DFT results

gaseous BCl2(OtBu), name: (tert-butoxy)dichloroborane by binary-encounter-Bethe (BEB) theory on Hartree-Fock orbitals with an ωB97M-V threshold (remark: not checked against measurements) → total electron-impact ionization cross section at 100 eV 18.3 Å², total electron-impact ionization cross section at 200 eV 14.7 Å², total electron-impact ionization cross section at 500 eV 8.65 Å², total electron-impact ionization cross section at 1000 eV 5.25 Å²
gaseous SiH2(OEt)2, name: diethoxysilane by binary-encounter-Bethe (BEB) theory on Hartree-Fock orbitals with an ωB97M-V threshold (remark: not checked against measurements) → total electron-impact ionization cross section at 100 eV 16.3 Å², total electron-impact ionization cross section at 200 eV 13.3 Å², total electron-impact ionization cross section at 500 eV 7.92 Å², total electron-impact ionization cross section at 1000 eV 4.83 Å²
gaseous TiMeCl3, name: trichloro(methyl)titanium by binary-encounter-Bethe (BEB) theory on Hartree-Fock orbitals with an ωB97M-V threshold (remark: not checked against measurements; Hartree-Fock's electronic state may differ from DFT's) → total electron-impact ionization cross section at 100 eV 14.6 Å², total electron-impact ionization cross section at 200 eV 11.5 Å², total electron-impact ionization cross section at 500 eV 6.71 Å², total electron-impact ionization cross section at 1000 eV 4.05 Å²
gaseous AlH2(OiPr), name: dihydrido(isopropoxo)aluminium by binary-encounter-Bethe (BEB) theory on Hartree-Fock orbitals with an ωB97M-V threshold (remark: not checked against measurements) → total electron-impact ionization cross section at 100 eV 12.6 Å², total electron-impact ionization cross section at 200 eV 9.96 Å², total electron-impact ionization cross section at 500 eV 5.83 Å², total electron-impact ionization cross section at 1000 eV 3.53 Å²
gaseous GeCl(NH2)3, name: triaminochlorogermane by binary-encounter-Bethe (BEB) theory on Hartree-Fock orbitals with an ωB97M-V threshold (remark: not checked against measurements) → total electron-impact ionization cross section at 100 eV 13.0 Å², total electron-impact ionization cross section at 200 eV 10.4 Å², total electron-impact ionization cross section at 500 eV 6.09 Å², total electron-impact ionization cross section at 1000 eV 3.69 Å²
gaseous Ga(CH2SiMe3)Cl2, name: dichloro(trimethylsilylmethyl)gallium by binary-encounter-Bethe (BEB) theory on Hartree-Fock orbitals with an ωB97M-V threshold (remark: not checked against measurements) → total electron-impact ionization cross section at 100 eV 21.9 Å², total electron-impact ionization cross section at 200 eV 17.2 Å², total electron-impact ionization cross section at 500 eV 10.2 Å², total electron-impact ionization cross section at 1000 eV 6.20 Å²
gaseous SbH2F, name: fluorodihydridoantimony by binary-encounter-Bethe (BEB) theory on Hartree-Fock orbitals with an ωB97M-V threshold (remark: not checked against measurements) → total electron-impact ionization cross section at 100 eV 5.54 Å², total electron-impact ionization cross section at 200 eV 4.39 Å², total electron-impact ionization cross section at 500 eV 2.60 Å², total electron-impact ionization cross section at 1000 eV 1.58 Å²
gaseous NHCl2, name: dichloroamine by binary-encounter-Bethe (BEB) theory on Hartree-Fock orbitals with an ωB97M-V threshold (remark: not checked against measurements) → total electron-impact ionization cross section at 100 eV 8.04 Å², total electron-impact ionization cross section at 200 eV 6.36 Å², total electron-impact ionization cross section at 500 eV 3.71 Å², total electron-impact ionization cross section at 1000 eV 2.24 Å²